Calculated properties

trigonal WHfSTe$_3$ (P3m1), tantalum substituting for hafnium, 1-in-4 replacement by PET-MAD-S 1.6 (machine-learned potential) (remark: doubtful: it includes the strain energy of another functional's geometry) -> energy of substitution 1.38 eV
trigonal HfTaNbC$_3$ (P3m1), neutral tantalum vacancy, pure-element reservoirs, 24-atom supercell by MACE-MPA-0 (machine-learned potential) -> formation enthalpy 5.62 eV